Simulation summary

Q: What does rev-vdW-DF2//r2SCAN+rVV10 give for W(NtBu)2(NMe2)2 adsorbed on α-cristobalite SiO2(101) with 4.9 Si-CH3 per nm² (coverage 0.61 per nm², intact) (remark: not checked against measurements)?
A: The binding energy to the surface (negative if bound) is -0.55 eV.